Computed values

Q: What does DFT (r2SCAN) give for a C dangling bond (backed by three Si) with added F near the interface of SiO2 on 4H-SiC(11-20) (0.9 Å into the 4H-SiC from interface 2) (remark: one site in one model; the site was built around H, so may be tight; a lower structure may be missing; not checked against measurements)?
A: The binding energy (positive if bound) relative to interstitial F 5.7 Å into the 4H-SiC (Fermi level at the VBM of 4H-SiC) is 3.38 eV.